First-principles data

NbPd, film, in (101) orientation,, slab thickness ca. 9 Å, Miller indices {111} referred to the underlying cubic lattice by WC → calculated band gap 0.00 eV